a-SiO2 surface, OH coverage 4.1 nm⁻², etch step (*O)SiF3 + HF(g) + H2O(g) → *OH + H2O(g) + SiF4(g) (HF breaking the last Si-O back bond, with H2O as the proton's relay; once the site has reacted with 2 HF), site with one Si atom initially bonded to three F (1.57, 1.57, 1.57 Å) and one O (1.59 Å), 1.45 nm² surface cell; ωB97M-V//r2SCAN+rVV10 with a CCSD(T) cluster correction (remark: r2SCAN+rVV10 missed its lab check on barriers; one patch of a glass that a learned potential made; one site of one small amorphous model; the surface is metastable, as it has a lower form); intrinsic activation energy (relative to the adsorbed reactant) 0.56 eV; E_TS − E_separated reactants -0.74 eV; reverse activation energy from an intermediate 0.04 eV; overall energy barrier, desorption included (largest energy rise from any state to any later state) 1.27 eV
the gas-phase dissociative electron attachment e⁻ + Ga(OSiH3) → Ga⁻ + SiH3O; B2GP-PLYP-D3(BJ)//ωB97X-D3(BJ) (remark: not checked against measurements; an atom's spin-orbit lowering may be too small); thermodynamic threshold energy at 0 K 4.98 eV
an isolated pair of neutral Cu and Rb atoms, lowest electronic state found, relative to the separate atoms; scalar-relativistic MP2 (remark: not checked against measurements); interatomic potential energy U(r) at r = 2.4 Å -0.890 eV
O vacancy in amorphous In–Ga–O with a cation ratio In:Ga of 2:1, model 3 (180 atoms/cell); DD-PBE0 + transition-state theory with r2SCAN prefactors (remark: a learned potential made the glass; not checked against measurements); diffusion activation energy of the defect (charge state +2, 100–400 °C) 1.32 eV; log10 D_0 (cm²/s), q = +2, 100–400 °C 0.1
amorphous InGaZnO4 of low density (5.24 g/cm³), Ga atom (neighbours O at 1.82, 1.83, 1.87 and 1.97 Å; nearest metal Ga at 2.98 Å; 4.3 Å from the defect) at an O vacancy (charge +1; the missing O was bonded to 1 In and 3 Zn; nearest metals In at 1.9 Å, Zn at 2.3 Å, Zn at 2.3 Å, Zn at 2.5 Å and Ga at 3.8 Å); LAK on r2SCAN geometries (remark: not checked against measurements; a learned potential made the glass; the isotropic part lacks core polarization; this form is never the stable one in HSE06); ⁶⁹Ga isotropic hyperfine coupling constant 48.0 MHz; principal hyperfine parameter A_ii(⁶⁹Ga), smallest by absolute value 45.6 MHz; principal ⁶⁹Ga HFCC (middle in magnitude) 46.5 MHz; largest-magnitude ⁶⁹Ga A-tensor principal component 51.8 MHz
In2S3 (monolayer, structure type α-In2Se3), at -1% biaxial strain, in a form with sixfold metals and the middle anion centred (AbCaB), on the polar form's lattice; r2SCAN+rVV10 (remark: not checked against measurements); E − E_polar -23.84 meV per 5-atom cell
nickel–tungsten neutral-atom pair in isolation, lowest electronic state found, unrestricted calculation; scalar-relativistic r2SCAN; number of excess majority-spin electrons at a distance of 0.8 Å 4; number of excess majority-spin electrons at a distance of 0.9 Å 4; number of excess majority-spin electrons at a distance of 1 Å 4; number of excess majority-spin electrons at a distance of 1.1 Å 4; number of excess majority-spin electrons at a distance of 1.2 Å 4; number of excess majority-spin electrons at a distance of 1.3 Å 4
cubic diamond (carbon), Cr at an interstitial site (Cr_i); r2SCAN with HSE06 band edges (remark: a lower state may be missing); most positive stable charge 2 e
Σ65 (810)[001] symmetric tilt grain boundary in fcc Al; RPBE (remark: the same calculation in r2SCAN missed its lab check); GB energy 0.448 J/m²
bulk ScF3 (Pm-3m), etch reaction ScF3(s) + HCOOH(g) → ScF2(HCOO)(g) + HF(g); rev-vdW-DF2//r2SCAN+rVV10 (remark: only r2SCAN+rVV10 has a lab check's verdict); ΔE_rxn per atom removed (overall reaction) 2.95 eV
H adatom on freestanding monolayer buckled arsenene; rev-vdW-DF2 (remark: such values missed their lab check); (0/+) level relative to the valence band maximum 0.47 eV; (0/+) level's depth below the conduction band minimum 1.09 eV; absolute (+1/0) transition level (vacuum level = 0) -5.02 eV; (−/0) level relative to the valence band maximum 1.23 eV; (−/0) level's depth below the conduction band minimum 0.33 eV; absolute (0/-1) transition level (vacuum level = 0) -4.26 eV
excess Cu atom in non-crystalline W2C, relaxed from the largest voids, site-averaged; RPBE on r2SCAN geometries (remark: not checked against measurements; a learned potential made the glass; the glass settled further at some sites); solution energy relative to bulk Cu 0.90 eV
gaseous W(NtBu)2Cl2; PBE0-D3(BJ); W-L bond length (L bound through N) 1.732 Å; W-L bond length (L bound through Cl) 2.282 Å; intrinsic atomic orbital (IAO) charge of the central W atom 1.36 e; central-atom W charge from Bader charge analysis 2.43 e
gaseous ReH2, name: rhenium dihydride; ωB97M-V without VV10//ωB97X-D3(BJ) (remark: not checked against measurements; a ground state's spin is unsure); average static electronic dipole polarizability 7.00 Å³
NH2/NH-terminated amorphous Si3N4 (4.3 NH2/nm², 4.3 NH/nm²), Hf(NO3)4 adsorbed, slab cell with a surface area of 1.16 nm²; transition-state theory on r2SCAN+rVV10 (remark: not checked against measurements; one patch of a glass that a learned potential made; the slab has a lower form); Arrhenius desorption activation energy of the intact molecule at 250 °C 1.76 eV; lg(A/s⁻¹) for desorption of the undissociated molecule, T = 250 °C 19.7; log10 of the rate constant for non-dissociative desorption in s⁻¹ at 150 °C -1.4; log10 of the rate constant for non-dissociative desorption in s⁻¹ at 250 °C 2.7; log10 of the rate constant for non-dissociative desorption in s⁻¹ at 350 °C 5.4; log10 of the rate constant for non-dissociative desorption in s⁻¹ at 450 °C 7.3
bare NiAl(110), surface Al atom (bonded to 6 Ni and 4 Al, and to Mg of the adsorbate; 0.1 Å below the adsorbate-free surface's top heavy atom) beside intact adsorbed MgCp2, coverage 1.08 per nm²; PBEsol ΔSCF on r2SCAN+rVV10 geometries (remark: its lab check passed, but had no case like this; partly dissociated, with a bond stretched by over 18%; its calibration, in a metal, may not carry over); Al 2p3/2 core-electron binding energy (CEBE) from E_F on a scale anchored to one measured line 72.38 eV